Compound & Space group & Method & Density of states within about 0.4 eV of the Fermi level [states/eV per atom] & Energy of mixing from Hf3AlN and Zr3AlN in the Cmcm structure [meV/atom] \\
\hline
Hf2ZrAlN & Cmc21 & MS-PBEl & 0.516 & 0.031 \\